Calculated properties

At the HSE06 ΔSCF on r²SCAN geometries level, a random atom in amorphous In-Ga-Zn oxide (In:Ga:Zn = 1:3:6) (defect-free) (remark: not checked against measurements; a learned potential made the glass) shows a site-averaged oxygen 1s core-electron binding energy shift (ΔCEBE) for the 3 sites bonded to 1 indium and 3 zinc atoms, relative to the oxygen mean in the defect-free film of -0.56 eV, a Zn 2p core-level shift (CLS) averaged over 8 sites and referenced to the mean Zn binding energy in the defect-free film of 0.06 eV, a Zn 2p core-level binding energy shift relative to the Zn average in the defect-free film (minimum over 8 sites) of -0.40 eV, a Zn 2p core-level binding energy shift relative to the Zn average in the defect-free film (maximum over 8 sites) of 0.62 eV and a 1σ scatter in ΔEB(Zn 2p) over 8 sites of 0.36 eV.
At the r²SCAN ΔSCF on HSE06 geometries level, an O atom (bonded to 1 Si at 1.69 Å and 2 Al at 1.83 to 1.90 Å; 1.0 Å into the amorphous Al2O3 from the interface) in a stack of Al2O3-covered Si(001) (remark: atoms' shifts narrowly missed their lab check; one small model of the interface) shows an oxygen 1s binding energy minus its average over the interior of the amorphous Al2O3 layer of 0.76 eV.
At the PBEsol ΔSCF on HSE06 geometries level, an O atom (bonded to 2 Si at 1.70 to 1.71 Å and 1 Zr at 2.36 Å; 1.4 Å into the amorphous SiO2 from the interface) in a stack of all-amorphous ZrO2-on-SiO2 stack (remark: atoms' shifts narrowly missed their lab check; one small model of the interface; includes this model's interface dipole) shows an oxygen 1s binding energy minus its average over the interior of the amorphous ZrO2 layer of 2.15 eV, an O 1s binding energy shift without final-state screening, measured from the average line inside the amorphous ZrO2 of 1.07 eV and an O 1s binding-energy shift due to final-state effects (reference: average line inside the amorphous ZrO2 film) of 1.08 eV.
According to LAK ΔSCF on r²SCAN geometries, a hydroxyl's O at interstitial H (charge -1; with two electrons trapped on metals) in amorphous Ga-Zn oxide (Ga:Zn = 1:2) (remark: a learned potential made the glass; without the cell's charged background, about 0.2 eV higher per unit of positive charge; some sites may ionize in a larger cell; some sites include a lasting rearrangement of the glass; most sites are probably less stable than at charge +1) has an O 1s core-level shift (CLS) averaged over 8 sites and referenced to the mean O binding energy in the defect-free film of 0.91 eV, an O 1s core-level binding energy shift relative to the O average in the defect-free film (minimum over 8 sites) of 0.09 eV and an O 1s core-level binding energy shift relative to the O average in the defect-free film (maximum over 8 sites) of 1.72 eV.
According to HSE06 ΔSCF, an O atom (bonded to 1 Al at 1.87 Å and 2 Ga at 1.96 to 2.01 Å; 0.1 Å from the defect's centre; 1.5 Å into the Al0.25Ga0.75N from the interface at the Ga face (0001) of Al0.25Ga0.75N) at an N vacancy (charge +1; 1.5 Å into the Al0.25Ga0.75N from the interface at the Ga face (0001) of Al0.25Ga0.75N) in a stack of Al2O3/Al0.25Ga0.75N(0001) interface (remark: atoms' shifts narrowly missed their lab check; one small model of the interface; the glass has partly ordered; includes a wider rearrangement of the stack; atoms move off their sites; includes this model's interface dipole) has an O 1s XPS peak shift toward higher binding energy from the average position inside the amorphous Al2O3 before the defect is introduced of 0.59 eV.
At the HSE06 ΔSCF on r²SCAN geometries level, a Vac_O-S_O pair in beta-gallium(III) oxide [C2/m] (charge +2, on the O site with 4 Ga at 1.87 to 2.07 Å and the O site with 3 Ga at 1.84 to 1.94 Å, atom: O with 4 Ga at 1.88 to 2.06 Å, 4.6 Å from the defect) (remark: such values missed their lab check) shows an O 1s BE shift referenced to the same crystallographic site in the pristine host of 1.15 eV and an O 1s BE shift referenced to the mean over O sites in the pristine host of 0.92 eV.
According to HSE06 ΔSCF on r²SCAN geometries, an O atom (neighbours Ga at 1.83 Å (which has 4 O), Zn at 2.01 Å (4 O), In at 2.16 Å (6 O), In at 2.51 Å (6 O); 3.5 Å from the defect) at an O vacancy holding one H (charge -1; as H on metal; the missing O was bonded to 3 In and 1 Zn; nearest metals In at 2.0 Å, In at 2.1 Å, Zn at 2.3 Å, In at 2.5 Å and Zn at 3.3 Å) in non-crystalline In–Ga–Zn oxide with [In]:[Ga]:[Zn] = 2:1:1 (remark: not checked against measurements; a learned potential made the glass; it may ionize in a larger cell; metals trap two of the electrons, and in HSE06 such forms are almost never as stable as charge +1; includes a lasting rearrangement of the glass; without the cell's charged background, about 0.2 eV higher per unit of positive charge) has an O 1s chemical shift in binding energy, referenced to the average of all O sites in the defect-free film of 0.35 eV.
At the r²SCAN ΔSCF on HSE06 geometries level, an O atom (bonded to 1 H at 0.99 Å, 2 Zn at 2.03 to 2.06 Å and 1 In at 2.23 Å; bonded to the added H; 3.0 Å into the amorphous InGaZnO4 from the interface) at interstitial H (charge +1; 2.2 Å into the amorphous InGaZnO4 from the interface) in a stack of all-amorphous Al2O3-on-InGaZnO4 stack (remark: atoms' shifts narrowly missed their lab check; one small model of the interface; includes a wider rearrangement of the stack) shows an O 1s core-level shift (CLS) referenced to the same atom in the defect-free cell of 1.46 eV.